crystal	system	functional	remark	result
Cl_Si substitutional defect at the (131) twin boundary in C54-type TiSi2	Γ = 1/0.73 atoms/nm², orthorhombic axes labelled so that a < b < c	DFT (PBEsol)	not checked against measurements	free-surface minus interface segregation energy per solute atom (Rice-Wang, negative = embrittling), with the solute at its as-cleaved surface site -2.35 eV
zirconium at the Σ5 (310)[001] symmetric tilt grain boundary in bcc molybdenum	solute concentration at the boundary of 1 atom/0.78 nm²	RPBE	only its sign in r2SCAN was checked against measurements	Δ(2γ_int) per solute atom in the Rice-Wang model, solute at its most stable site on either fracture surface (negative = embrittling) -0.73 eV
Mn substituting for Ir at the Σ3 (112)[1-10] symmetric tilt grain boundary in CsCl-type IrAl	one solute atom per 0.88 nm²	r2SCAN meta-GGA	not checked against measurements	Δ(2γ_int) per solute atom in the Rice-Wang model, solute at its most stable site on either fracture surface (negative = embrittling) -1.34 eV; change in work of separation per unit area (solute at its most stable site on either fracture surface) -0.24 J/m^2; FS segregation energy of the solute from a substitutional site in bulk IrAl, minimum-energy site on either fracture surface (negative = bound) -1.25 eV
N-doped Σ13 (31-40)[0001] symmetric tilt grain boundary in hcp Ru	solute concentration at the boundary of 1 atom/0.83 nm²	RPBE	only its sign in r2SCAN was checked against measurements; the host has moments that may be an artifact	free-surface minus interface segregation energy per solute atom (Rice-Wang, negative = embrittling), with the solute at its as-cleaved surface site -1.21 eV